Simulation summary

Task: estimate the r²SCAN result for a nearest-neighbor B_C–V_C pair in 3C-silicon carbide.
Answer: minimum energy found with respect to the nearest pair for charge -1 and defect–defect distance 4.36 Å 0.60 eV